{"compound": "the gas-phase dissociation MoMeF⁺ → MoMe⁺ + F", "method": "ωB97M-V//ωB97X-D3(BJ)", "remark": "not checked against measurements", "dissociation energy at 0 K [eV]": 4.45}
{"compound": "gas-phase dissociation ZnEt2⁺ → ZnEt + C2H5⁺", "method": "ωB97M-V//ωB97X-D3(BJ)", "remark": "not checked against measurements", "dissociation energy at 0 K [eV]": 2.61}
{"compound": "the gas-phase dissociation BH(CO)⁻ → B(CO) + H⁻", "method": "ωB97M-V//ωB97X-D3(BJ)", "remark": "not checked against measurements", "dissociation energy at 0 K [eV]": 4.82}
{"compound": "gas-phase dissociation ZnMe2⁺ → ZnMe⁺ + CH3", "method": "ωB97M-V//ωB97X-D3(BJ)", "remark": "not checked against measurements", "dissociation energy at 0 K [eV]": 1.40}
{"compound": "anion bond dissociation (GaS⁻ → S + Ga⁻, gas phase)", "method": "ωB97M-V//ωB97X-D3(BJ)", "remark": "not checked against measurements; an atom's spin-orbit lowering may be too small", "dissociation energy at 0 K [eV]": 6.06}
{"compound": "CHI⁻ formation by gas-phase elimination of atomic Cl from CHClI⁻", "method": "ωB97M-V//ωB97X-D3(BJ)", "remark": "not checked against measurements", "dissociation energy at 0 K [eV]": 3.70}
{"compound": "fragmentation of gas-phase AlCl(NH₂)⁺ to NH₂⁺ and neutral AlCl", "method": "ωB97M-V//ωB97X-D3(BJ)", "remark": "not checked against measurements", "dissociation energy at 0 K [eV]": 6.24}
{"compound": "the gas-phase dissociation WO(OMe)⁺ → WO + OCH3⁺ (rearranged)", "method": "ωB97M-V//ωB97X-D3(BJ)", "remark": "not checked against measurements; a ground state's spin is unsure", "dissociation energy at 0 K [eV]": 3.71}
{"compound": "reaction FeI(CO)₂⁺(g) → Fe(CO)₂(g) + I⁺(g)", "method": "ωB97M-V//ωB97X-D3(BJ)", "remark": "not checked against measurements; the double hybrid and the other functionals disagree; includes a large, rough spin-orbit shift", "dissociation energy at 0 K [eV]": 5.62}
{"compound": "gas-phase fragmentation of the Mo(O)H⁻ anion to O⁻ and neutral MoH", "method": "ωB97M-V//ωB97X-D3(BJ)", "remark": "not checked against measurements; a ground state's spin is unsure", "dissociation energy at 0 K [eV]": 5.52}
{"compound": "dissociation of gaseous HN₃⁻ into N₂ and NH⁻", "system": "parent molecule: hydrazoic acid", "method": "ωB97M-V//ωB97X-D3(BJ)", "remark": "not checked against measurements; the ion is at best metastable", "dissociation energy at 0 K [eV]": 0.25}
{"compound": "gas-phase dissociation Rh(allyl)(CO)⁺ → Rh(allyl) + CO⁺", "method": "ωB97M-V//ωB97X-D3(BJ)", "remark": "not checked against measurements", "dissociation energy at 0 K [eV]": 8.76}
{"compound": "gas-phase dissociation AlMe3(OMe2)⁻ (in loosely held pieces) → AlMe2(OMe2) + CH3⁻", "method": "ωB97M-V//ωB97X-D3(BJ)", "remark": "not checked against measurements", "dissociation energy at 0 K [eV]": 4.35}
{"compound": "the gas-phase dissociation Zr(MeCp)Me(OMe)⁺ → Zr(MeCp)(OMe)⁺ + CH3", "method": "ωB97M-V//ωB97X-D3(BJ)", "remark": "not checked against measurements", "dissociation energy at 0 K [eV]": 2.81}
{"compound": "dissociation of gaseous B(OH)₂⁻ into B(OH) and OH⁻", "method": "ωB97M-V//ωB97X-D3(BJ)", "remark": "not checked against measurements", "dissociation energy at 0 K [eV]": 2.92}
{"compound": "the gas-phase dissociation SeCl3⁺ → SeCl2⁺ + Cl", "method": "ωB97M-V//ωB97X-D3(BJ)", "remark": "not checked against measurements", "dissociation energy at 0 K [eV]": 2.23}
{"compound": "gas-phase dissociation GaCl2(SMe)⁺ → GaCl(SMe)⁺ + Cl", "method": "ωB97M-V//ωB97X-D3(BJ)", "remark": "not checked against measurements", "dissociation energy at 0 K [eV]": 2.20}
{"compound": "gas-phase fragmentation of the AsOCl⁻ anion to O⁻ and neutral AsCl", "method": "ωB97M-V//ωB97X-D3(BJ)", "remark": "not checked against measurements", "dissociation energy at 0 K [eV]": 5.36}
{"compound": "the gas-phase dissociation SiFCl2I⁺ → SiFClI + Cl⁺", "method": "ωB97M-V//ωB97X-D3(BJ)", "remark": "not checked against measurements", "dissociation energy at 0 K [eV]": 7.86}
{"compound": "dissociation of gaseous ReO₂(OH)⁻ into ReO₂ and OH⁻", "method": "ωB97M-V//ωB97X-D3(BJ)", "remark": "not checked against measurements", "dissociation energy at 0 K [eV]": 5.42}
{"compound": "gas-phase dissociation GaMe(OSiH3)⁻ → GaMe + SiH3O⁻", "method": "ωB97M-V//ωB97X-D3(BJ)", "remark": "not checked against measurements", "dissociation energy at 0 K [eV]": 1.63}
{"compound": "gas-phase dissociation GeEtCl3⁻ → GeEtCl2 + Cl⁻", "method": "ωB97M-V//ωB97X-D3(BJ)", "remark": "not checked against measurements", "dissociation energy at 0 K [eV]": 1.68}
{"compound": "gas-phase dissociation SeCl(NHMe)⁺ → SeCl + NHMe⁺ (rearranged)", "method": "ωB97M-V//ωB97X-D3(BJ)", "remark": "not checked against measurements", "dissociation energy at 0 K [eV]": -0.02}
{"compound": "InCl(OSiH₃)⁻ formation by gas-phase elimination of atomic Cl from InCl₂(OSiH₃)⁻", "method": "ωB97M-V//ωB97X-D3(BJ)", "remark": "not checked against measurements", "dissociation energy at 0 K [eV]": 2.79}